DFT results

With r²SCAN+D3(BJ), we obtain for α-BeCl2 a direction-averaged hole mass mh (harmonic mean) of 2.907 m_e.
With r2SCAN, we obtain for orthorhombic barium strontium zirconium oxide (BaSrZr2O6) (Pmm2) (biaxially strained by +0.75% in the (001) plane) (remark: doubtful) a direction-averaged hole mass mh (harmonic mean) of 1.322 m_e.
With PW91, we obtain for B1 AgBr (biaxially strained by -1% in the (111) plane) (remark: doubtful) a direction-averaged hole mass mh (harmonic mean) of 0.567 m_e. When unstrained AgBr (Fm-3m) is measured, the hole mass is 1.1 m_e (polaron mass, cyclotron resonance).
Calculations on PbSeO3 (P21/m) with rev-vdW-DF2 yield a direction-averaged hole mass mh (harmonic mean) of 2.034 m_e.
Calculations on In3P2As (I-4m2) (-0.8% biaxial strain in the (100) plane) with PBEsol (remark: doubtful: the gap is so narrow that the bands may be inverted) yield a direction-averaged hole mass mh (harmonic mean) of 0.062 m_e.
With LDA, we obtain for ScTaO4 (Pnc2) a direction-averaged hole mass mh (harmonic mean) of 2.463 m_e.
With PBE, we obtain for MgZn5O6 (Cm) (-1.5% biaxial strain in the (001) plane) a direction-averaged hole mass mh (harmonic mean) of 0.597 m_e, an E_strain of 3.079 meV/atom and a mean in-plane normal stress in the tension-positive convention of -2.563 GPa.
Calculations on trigonal cadmium mercury zinc sulfide (Cd2HgZnS4) (P3m1) (biaxially strained by -1.6% in the (0001) plane) with TPSS yield a direction-averaged hole mass mh (harmonic mean) of 0.314 m_e.
Calculations on monoclinic BaMgF2Br2 (Cm) with GLLB-SC (remark: doubtful) yield a direction-averaged hole mass mh (harmonic mean) of 1.301 m_e.
Calculations on wurtzite MgS (P63mc) with PBEsol yield a direction-averaged hole mass mh (harmonic mean) of 0.678 m_e.
With LDA, we obtain for rhombohedral Mg2TiGeO6 (R3) (uniaxially strained by +1% along [0001]) a direction-averaged hole mass mh (harmonic mean) of 1.458 m_e, an E_strain of 0.657 meV/atom and a longitudinal stress in uniaxial tension (+) or compression (−) of 2.496 GPa.
With r²SCAN+D3(BJ), we obtain for orthorhombic sodium oxide (NaO) (Immm) a direction-averaged hole mass mh (harmonic mean) of 2.788 m_e.